- amorphous La59Si30Zr11 oxide: r2SCAN+rVV10 (remark: a learned potential made the glass; this method failed its lab check; its conductivities tend to be low) Allen-Feldman thermal conductivity at 300 K 0.666 W/(m K), thermal diffusivity at 300 K 0.319 mm²/s
- amorphous Zr57Sc35Sr8 oxide: r2SCAN+rVV10 (remark: a learned potential made the glass; this method failed its lab check; its conductivities tend to be low) Allen-Feldman thermal conductivity at 300 K 1.02 W/(m K), thermal diffusivity at 300 K 0.409 mm²/s